Simulation summary

compound	case	theory	remark	difference in average electron barrier height of the two interfaces (polarization up minus down) [eV]
ferroelectric Pca2_1 Hf₀.₅Zr₀.₅O₂(001) film sandwiched between Mo(110) electrodes under short-circuit conditions	8 cation planes thick, ordered alloy, bcc Mo strained to fit the film, abrupt single-domain model, polarization counted from cubic fluorite, with Sr in place of all the outermost cations and 1 O removed for each outermost cation at its top interface	TASK on r2SCAN+rVV10 geometries	not checked against measurements	0.38